First-principles data

With HSE, we obtain for Cu8Al15NiO32 (space group R-3m) (remark: doubtful) a largest atomic spin magnetic moment of 0.924 μB.
With r²SCAN, we obtain for RbK2P (space group Fm-3m) a volume per atom of 32 Å^3/atom.
Calculations on a sheet of Re2SeTe3 (space group P-1) (1 layer) with r²SCAN+D3(BJ) yield an E_vac − E_CBM of 3.8 eV.
Calculations on a Co4Ni5(100) slab (space group I4/mmm) (t_film = 7.4 Å) with HSE yield a calculated band gap Eg of 0.0 eV.
Calculations on the Hf_{Nb} defect in cubic perovskite BaNbO3 (sublattice concentration 1/8) with GGA-PBEsol yield an electronic density of states near the Fermi level (within about 0.4 eV) of 0.263 states/eV per atom.
With r²SCAN, we obtain for CaFeO2Cl (space group C2/m) a largest atomic spin magnetic moment of 4.089 μB.
With rVV10, we obtain for Nb substituting for Zr (next to 6 S) in Zr2Sn3S7Se3 (space group P1) (1 in 4) (remark: doubtful: the moment doesn't fit the electron count, so bands are partly filled on this k-mesh) a calculated largest energy gap near the Fermi level of 0.354 eV and a calculated energy separation between the highest filled and lowest empty states of 0.000 eV.
With r²SCAN, we obtain for a neutral Ta vacancy in ZrTaC2 (space group C2/m) (32-atom cell) an electronic density of states near the Fermi level (within about 0.4 eV) of 0.204 states/eV per atom.
With DFT-LDA, we obtain for AuCu6Sn5 (space group P-6m2) an electronic density of states near the Fermi level (within about 0.4 eV) of 0.375 states/eV per atom.
With HSE06+D3(BJ), we obtain for the Y_{Mo} defect in 2H-molybdenum(IV) selenide (space group P63/mmc) (sublattice concentration 1/8) a calculated energy separation between the highest filled and lowest empty states of 0.108 eV, a total spin moment ms of the cell of 3 μB and a largest atomic spin magnetic moment of 0.700 μB.
With GGA-PBEsol, we obtain for the neutral V_{O} defect (next to 2 Hf) in SrSnHf2O6 (space group R3) (30-site supercell) a calculated energy separation between the highest filled and lowest empty states of 0.959 eV.
With GGA-PBEsol, we obtain for a (100) slab of LaIrSn3 (film thickness ~10 Å, plane indexed on the ordered lattice, Al replacing the outermost Sn atoms) an electronic density of states near the Fermi level (within about 0.2 eV) of 0.552 states/eV per atom.
Calculations on the neutral Pb_{Sn} defect (next to 6 Se) in Pb3Sn2Se4Te (space group Cm) (30-atom host supercell, chemical potentials taken from the elemental phases) with LAK (remark: doubtful: it includes the strain energy of another functional's geometry) yield an energy of formation of -0.7 eV.
Calculations on the neutral V_{Ir} defect in LaIrIn4 (space group Pmma) (24-atom host supercell, chemical potentials taken from the elemental phases) with TM (remark: doubtful: it includes the strain energy of another functional's geometry) yield an energy of formation of 1.4 eV.
Calculations on the neutral Pd_{Zr} defect (12-fold site) in Zr6PdTe2 (space group P31m) (27-site supercell) with r²SCAN+SOC yield an electronic density of states near the Fermi level (within about 0.4 eV) of 0.661 states/eV per atom.
Calculations on the S_{As} defect (site 2 of 3) in CuSn2As3 (space group Cc) (sublattice concentration 1/18) with GGA-PBEsol yield a calculated energy separation between the highest filled and lowest empty states of 0.000 eV.